Task: estimate the r2SCAN+rVV10 result for TiO2 (anatase, 8 f.u.) with Sr on 1 of the Ti sites and F on 2 of the O sites (lowest arrangement found, stress-free, space group P-42m) (remark: not checked against measurements).
Answer: share of O in the valence band edge 0.92, share of F in the valence band edge 0.05 and share of Ti in the conduction band edge 0.98

Task: estimate the optB88-vdW//rev-vdW-DF2 result for C2H6/Rh(211) (remark: the same calculation in rev-vdW-DF2 missed its lab check).
Answer: adsorption energy (negative if bound) -0.42 eV and formation energy (against CH4(g) and H2(g)) 0.30 eV

Q: What does RPBE//rev-vdW-DF2 give for HCHO* on NiSi(010) (Ni/Si termination, cell with b < a < c) (remark: the same calculation in rev-vdW-DF2 missed its lab check on binding energies)?
A: The harmonic free energy of adsorption at 10 Pa (200 °C) is -0.38 eV, the harmonic free energy of adsorption at 10 Pa (300 °C) is -0.12 eV and the harmonic free energy of adsorption at 10 Pa (400 °C) is 0.14 eV.

Q: What does r2SCAN give for a defect pair of a H interstitial and a Mg-for-Si substitution in quartz (SiO2) in P3_221 (net spin 0 μB at charge +1 and 1 μB at charge 0, in a metastable form at charge 0) (remark: it has rearranged away from the named sites; from an extrapolated curve; such values missed their lab check)?
A: The relaxation energy (charge +1, from the geometry of charge 0) is 1.82 eV.

Q: What does HISS give for near-interfacial V_O defect with one N atom added, a-HfO2 on a-InGaZn4O7 (6.7 Å into the amorphous InGaZn4O7 from interface 1) (remark: one site in one model; includes a wider rearrangement of the stack; not checked against measurements)?
A: The binding energy (positive if bound) relative to a free N atom (charge +1 before and after) is 3.84 eV.

Task: estimate the r2SCAN+rVV10//rev-vdW-DF2 result for POF3 adsorbed on Ir(111) (remark: the same calculation in rev-vdW-DF2 missed its lab check).
Answer: adsorption energy (negative if bound) -0.63 eV and formation energy (against H2O(g), PH3(g), HF(g) and H2(g)) -2.67 eV

Q: What does RPBE//rev-vdW-DF2 give for the reaction Si(CH3)3(OC(CH3)(CHC(CH3)(O)))* → Si(CH3)2(OC(CH3)(CHC(CH3)(O)))* + CH3* on Ru(0001)?
A: The energy of the transition state relative to the gas-phase reactant is 1.40 eV.

Task: estimate the LDA result for perovskite PbTiO3 ((001) film at -2% biaxial strain, space group P4mm, pseudocubic axes a ≤ b) (remark: not checked against measurements).
Answer: mean polar displacement of Ti along a 0.000 Å, mean polar displacement of Ti along b 0.000 Å and mean polar displacement of Ti along c 0.293 Å

Task: estimate the rev-vdW-DF2 result for the band of the Si-H stretch of SiH bonded to two Ge and Si (one mode per cell) at the reacting site after the step Si-H* + Hf(NMe2)4 → Si-Hf(NMe2)3* + HNMe2 on dimerized 2×1 (100) surface of Si0.5Ge0.5 with one hydrogen atom chemisorbed on each dimer atom (1.2 nm² cell) (remark: not checked against measurements; one random arrangement of the alloy; the product may have lower forms).
Answer: infrared intensity (per cell, field normal to the surface) 18 km/mol

Q: What does transition-state theory on rev-vdW-DF2//r2SCAN+rVV10 give for the reaction Mo(MeCp)(CO)2(NO) → O* + C8H7MoNO2* (Mo(MeCp)(CO)2(NO) = dicarbonyl(methylcyclopentadienyl)(nitrosyl)molybdenum) on bare Mo(110) (1.12 nm² cell, gas at 10 Pa) (remark: this method missed its lab check on sticking probabilities)?
A: The log10 of the reverse rate constant in s⁻¹ (250 °C) is -22.1 and the log10 of the reaction probability per collision (250 °C) is 0.0.

Q: What does PBEsol give for Pca2₁ Hf0.25Zr0.75O2 with an uncompensated oxygen-vacancy concentration of 4.69% of the O sublattice (stress-free, one quasi-random Zr24Hf8O61 cell, uniform polarization reversal with oxygen crossing the cation planes, through Pbcm) (remark: the same calculation in r2SCAN+rVV10 missed its lab check; real films switch at far lower fields)?
A: The intrinsic coercive field from the path's steepest slope (forward) is 12.9 MV/cm and the intrinsic coercive field from the path's steepest slope (backward) is 12.7 MV/cm.

Task: estimate the HSE06 ΔSCF on r2SCAN geometries result for a Ga atom (neighbours O at 1.86, 1.87 and 1.88 Å; H at 1.57 Å; nearest metal Zn at 3.14 Å; 1.57 Å from the defect) at interstitial H (charge -1; as H on metal; nearest metals Ga at 1.6 Å, Ga at 2.4 Å, Zn at 2.5 Å, Zn at 3.0 Å and In at 3.5 Å) in amorphous phase of In-Ga-Zn-O with 2:2:1 cation stoichiometry (remark: not checked against measurements; a learned potential made the glass; usually not the lowest form at this charge; includes a lasting rearrangement of the glass; without the cell's charged background, about 0.2 eV higher per unit of positive charge).
Answer: core-level Ga 2p binding-energy shift (relative to its element's mean in the defect-free film) 0.33 eV

Task: estimate the harmonic transition-state theory on rev-vdW-DF2 result for the reaction AlH3Cl* + RuCl3* → RuHCl3* + AlH2Cl* on the Al-terminated RuAl(100) surface (remark: this method missed its lab check on barriers; the barrier may be far too high, as the path may not begin at the reactant's lowest pose; no saddle was found on the path).
Answer: log10 of the backward rate constant in s⁻¹ (300 °C, per site at unit coverages) 5.1

Q: What does LAK on r2SCAN geometries give for a Zn atom (neighbours O at 1.90, 1.93, 1.99 and 2.17 Å; nearest metal Zn at 3.04 Å; 4.34 Å from the defect) at an O vacancy (charge +1; the missing O was bonded to 2 Ga and 1 Zn; nearest metals Ga at 1.8 Å, Zn at 2.2 Å, Ga at 2.3 Å, Zn at 3.1 Å and Ga at 3.1 Å) in amorphous phase of In-Ga-Zn-O with 1:3:6 cation stoichiometry (remark: not checked against measurements; a learned potential made the glass; it may ionize in a larger cell; the isotropic part lacks core polarization; this form is never the stable one in HSE06)?
A: The isotropic ⁶⁷Zn hyperfine coupling is 14.1 MHz, the principal ⁶⁷Zn hyperfine value (smallest in size) is 13.3 MHz, the principal ⁶⁷Zn hyperfine value (middle in size) is 13.8 MHz and the principal ⁶⁷Zn hyperfine value (largest in size) is 15.4 MHz.

Task: estimate the HSE06 on r2SCAN geometries result for an O atom (neighbours Ga at 1.85 Å (which has 5 O), Zn at 2.11 Å (4 O), In at 2.14 Å (4 O), Zn at 2.16 Å (4 O); 3.32 Å from the defect) at an O vacancy (charge +1; the missing O was bonded to 1 In, 1 Ga and 1 Zn; nearest metals In at 1.9 Å, Zn at 2.3 Å, Ga at 2.6 Å, In at 3.0 Å and In at 3.2 Å) in amorphous phase of In-Ga-Zn-O with 2:3:1 cation stoichiometry (remark: not checked against measurements; a learned potential made the glass; this form is never the stable one in HSE06).
Answer: isotropic ¹⁷O hyperfine coupling -34.7 MHz, principal ¹⁷O hyperfine value (smallest in size) -25.4 MHz, principal ¹⁷O hyperfine value (middle in size) -25.6 MHz and principal ¹⁷O hyperfine value (largest in size) -53.1 MHz

Q: What does HSE06 give for a Cr-for-Hf substitution in monoclinic HfO2 in P2_1/c (in its lowest form at each charge) (remark: the supercell may bias an open shell's anisotropy; not checked against measurements)?
A: The lowest principal value of the elastic dipole (positive if it expands the crystal) (charge -2, Fermi level at the valence band top) is -0.3 eV, the middle principal value of the elastic dipole (positive if it expands the crystal) (charge -2, Fermi level at the valence band top) is 5.3 eV and the highest principal value of the elastic dipole (positive if it expands the crystal) (charge -2, Fermi level at the valence band top) is 11.3 eV.

Task: estimate the scalar-relativistic Hartree-Fock result for a two-atom system of uncharged Se and Br in free space (lowest electronic state found, relative to the separate atoms) (remark: not checked against measurements).
Answer: interaction energy (0.3 Å apart) 7716.5 eV, interaction energy (0.35 Å apart) 5178.9 eV, interaction energy (0.4 Å apart) 3630.2 eV, interaction energy (0.45 Å apart) 2584.7 eV, interaction energy (0.5 Å apart) 1894.4 eV and interaction energy (0.6 Å apart) 1082.2 eV

Task: estimate the HSE06 result for polar orthorhombic (Pca21) ZrO2 with Al on 6.25% of the cation sites and W on 3.12% of the cation sites (stress-free, one quasi-random Zr29Al2WO64 cell) (remark: not checked against measurements; uncertain, as one strain is very soft).
Answer: Hill bulk modulus 170 GPa and Hill shear modulus 80 GPa

Task: estimate the optB88-vdW//rev-vdW-DF2 result for the reaction MoNI* → MoN* + I* on Mo/N-terminated β-Mo2N(001) (remark: this method puts whole depositions too far uphill).
Answer: reaction energy (each species adsorbed separately) 0.13 eV

Q: What does HSE06+rVV10 on r2SCAN+rVV10 geometries give for one Cu atom on suspended monolayer 1H-MoS2 where the two S atoms of one column are both exchanged for O (remark: not checked against measurements)?
A: The barrier to pass through the sheet from where it lands is 3.81 eV.

Q: What does PBEsol + Landauer transport give for Mn substituting for Ni at the Σ3 (111)[1-10] symmetric tilt grain boundary in CsCl-type NiAl (3.52 solute atoms per nm²) (remark: the same calculation in r2SCAN missed its lab check on pure metals' clean boundaries; what a magnetic solute adds depends strongly on the functional; may not be converged)?
A: The specific resistance of one spin channel alone (spin up) is 1.58 fΩ m² and the specific resistance of one spin channel alone (spin down) is 3.20 fΩ m².

Task: estimate the ωB97M-V/C-PCM//B3LYP-D4 with no outer waters result for the aqueous equilibrium [Ce(H2O)8]³⁺ + Cl⁻ ⇌ [CeCl(H2O)7]²⁺ + H2O (remark: the same calculation in ωB97M-V/SMD missed its lab check).
Answer: log10 of the binding constant at 25 °C 8.3

Q: What does ωB97M-V/C-PCM//B3LYP-D4 give for the scission by HF(aq) with CH3COOH(aq) of the Si–N bond in the SiF3-N(SiH3)2 cluster model of SiN_x (3 further explicit waters, etchant at 1 mol/L, its parts already together, associative path) (remark: this method missed its lab check)?
A: The Gibbs energy of the reactant complex relative to the separated reactants (25 °C) is 36.9 kJ/mol, the Gibbs energy of the first transition state relative to the separated reactants (Si-F forms and H transfer, 25 °C) is 40.1 kJ/mol, the Gibbs energy of the first intermediate relative to the separated reactants (adduct, 25 °C) is 14.5 kJ/mol, the Gibbs energy of the second transition state relative to the separated reactants (H transfer, 25 °C) is 38.0 kJ/mol, the Gibbs energy of the second intermediate relative to the separated reactants (adduct, 25 °C) is 8.9 kJ/mol and the Gibbs energy of the third transition state relative to the separated reactants (Si-O forms, 25 °C) is 17.2 kJ/mol.

Task: estimate the ωB97M-V//ωB97X-D3(BJ) result for gaseous HfCl(OiPr) (name: chloro(isopropoxo)hafnium) (remark: not checked against measurements; the spin-orbit correction may lower a closed shell slightly too much).
Answer: adiabatic ionization energy 6.83 eV